DFT results

## InP (indium phosphide), N_P-V_P, charge 0, spin 1/2, about C1 symmetry, nucleus: P with 4 In at 2.54 to 2.63 Å, 6.3 Å from the atom with the most spin
HSE06 hybrid DFT results
remark: this charge is never the stable one; the isotropic part lacks core polarization
eigenvalue of A(³¹P) closest to zero: 57.0 MHz
median-magnitude eigenvalue of A(³¹P): 57.7 MHz
largest-magnitude principal value of the ³¹P hyperfine tensor: 65.0 MHz